{"compound": "cubic Ta3Ni", "space_group": "Pm-3n, #223", "method": "r2SCAN", "remark": "doubtful: the average over energy may be far from the value at the Fermi level itself, and can even change the other way", "electronic DOS in a window of about ±0.2 eV centered on the Fermi energy [states/eV per atom]": 0.912}
{"compound": "tetragonal Sc4PtAg3", "space_group": "P4/mmm, #123", "method": "LAK", "electronic DOS in a window of about ±0.2 eV centered on the Fermi energy [states/eV per atom]": 0.660}
{"compound": "monoclinic Co3Pt3Cu", "space_group": "Cm, #8", "system": "[001], [010] shear strain component = +4.5%", "method": "PBEsol", "electronic DOS in a window of about ±0.2 eV centered on the Fermi energy [states/eV per atom]": 0.990, "electron spin polarization in an energy window around EF [%]": -60.37, "largest single-site spin moment (m_max) [μ_B]": 1.862, "strain energy [meV atom⁻¹]": 10.52, "shear stress component [GPa]": 5.822}
{"compound": "tetragonal Ca2Ni4AgSb3", "space_group": "P-4m2, #115", "method": "PBEsol", "electronic DOS in a window of about ±0.2 eV centered on the Fermi energy [states/eV per atom]": 0.522}
{"compound": "orthorhombic Ti3CoPd2Ge3", "space_group": "Amm2, #38", "system": "+0.5% (001) biaxial strain", "method": "PBEsol", "electronic DOS in a window of about ±0.2 eV centered on the Fermi energy [states/eV per atom]": 0.821, "strain energy [meV atom⁻¹]": 0.390, "⟨σ∥⟩ (tension positive) [GPa]": 1.257}
{"compound": "Sr4Au3Sn", "space_group": "Pmm2", "method": "HLE17", "electronic DOS in a window of about ±0.2 eV centered on the Fermi energy [states/eV per atom]": 0.669}
{"compound": "tetragonal Mg2HfAl", "space_group": "P4/mmm, #123", "method": "SCAN+rVV10", "electronic DOS in a window of about ±0.2 eV centered on the Fermi energy [states/eV per atom]": 0.409, "average vF [10⁵ m/s]": 5.655}
{"compound": "orthorhombic Hf5Sb", "space_group": "Cmmm, #65", "system": "at p = 0.5 GPa", "method": "r2SCAN", "electronic DOS in a window of about ±0.2 eV centered on the Fermi energy [states/eV per atom]": 0.898}
{"compound": "orthorhombic FeRh6Pd", "space_group": "Pmm2, #25", "method": "HISS", "remark": "not the ground state", "electronic DOS in a window of about ±0.2 eV centered on the Fermi energy [states/eV per atom]": 0.346, "electron spin polarization in an energy window around EF [%]": -57.16, "largest single-site spin moment (m_max) [μ_B]": 3.605}
{"compound": "tetragonal SmPt2Zn2", "space_group": "P4/mmm, #123", "method": "HSE06", "remark": "doubtful: the run may have ended in a false, metastable or unconverged electronic or spin state", "electronic DOS in a window of about ±0.2 eV centered on the Fermi energy [states/eV per atom]": 0.377, "electron spin polarization in an energy window around EF [%]": 3.12}
{"compound": "trigonal Au3Cu2", "space_group": "P-3m1, #164", "system": "+3.6% uniaxial deformation along [11-20]", "method": "MS2", "electronic DOS in a window of about ±0.2 eV centered on the Fermi energy [states/eV per atom]": 0.306}
{"compound": "rutile IrO2", "method": "r2SCAN+rVV10", "electronic DOS in a window of about ±0.2 eV centered on the Fermi energy [states/eV per atom]": 0.483}